First-principles data

According to ωB97X-D3(BJ), gaseous AlMe3(CO)⁻ (doublet, anion of: carbonyltrimethylaluminium) has a center-to-ligand d_min(Al–C) of 2.005 Å, a longest center-to-ligand Al–C distance of 2.086 Å, a minimum bond angle θ(C–Al–C) of 105 degrees and a maximum C–Al–C valence angle of 113 degrees.
At the ωB97X-D3(BJ) level, gaseous AlMe(CF3)⁺ (singlet, rearranged, cation of: methyl(trifluoromethyl)aluminium) shows a minimum internuclear distance r_min(Al–C) of 1.901 Å.
According to ωB97X-D3(BJ), gaseous AlMe2(acac)⁺ (doublet, cation of: (acetylacetonato)dimethylaluminium) has a center-to-ligand d_min(Al–C) of 1.928 Å, a longest center-to-ligand Al–C distance of 2.250 Å, an Al–O distance (center to ligand) of 1.766 Å, an angle C-Al-C of 99 degrees, a smallest C–Al–O bond angle of 102 degrees and a maximum C-Al-O angle of 125 degrees.
At the ωB97X-D3(BJ) level, gaseous AlMe(iBu) (name: isobutyl(methyl)aluminium) shows a center-to-ligand d_min(Al–C) of 1.969 Å, a longest center-to-ligand Al–C distance of 1.979 Å and an angle C-Al-C of 115 degrees.